According to r²SCAN, FeHfV (space group #38) has a saturation magnetization of 0.21 T and a P(EF) of 32 %. At the r²SCAN level, C4CoLa2 (space group #72) shows a saturation magnetization of 0.080 T and a P(EF) of 12 %. According to r2SCAN+U, O5Sr2Ti2 (space group #9) has a saturation magnetization of 0.18 T. At the r²SCAN level, MnNi4Cu (space group P21/m) shows a saturation magnetization of 1.08 T and a P(EF) of -53 %. At the r²SCAN level, CoO3PScSr2 (space group #129) shows a saturation magnetization of 0.059 T and a P(EF) of 35 %. At the r²SCAN level, MnSe6Ti3 (space group #148) shows a saturation magnetization of 0.17 T and a P(EF) of -89 %. At the r2SCAN+U level, Be2Cl8NpTl (space group #148) shows a saturation magnetization of 0.15 T. At the r²SCAN level, Fe6Zn2Al (space group C2/m) shows a saturation magnetization of 1.57 T and a P(EF) of -38 %. According to r²SCAN, AsLaORh (space group #129) has a saturation magnetization of 0.046 T and a P(EF) of 39 %. At the r²SCAN level, NaCu2U2S6 (space group P-1) shows a saturation magnetization of 0.14 T. According to r²SCAN, Rb2GdF5 (space group Pnma) has a saturation magnetization of 0.56 T. According to r2SCAN+U, BiCrMg2O6 (space group #63) has a saturation magnetization of 0.088 T. According to r2SCAN+U, AcMo(PO4)2 (space group P-3) has a saturation magnetization of 0.22 T. At the r2SCAN+rVV10 level, Br8Pu2Tl3 (space group #12) shows a saturation magnetization of 0.27 T and a P(EF) of 100 %. At the r²SCAN level, CoPb3Zr5 (space group #193) shows a saturation magnetization of 0.037 T and a P(EF) of 4 %. According to r2SCAN+U, CuF6GaNa (space group #15) has a saturation magnetization of 0.10 T.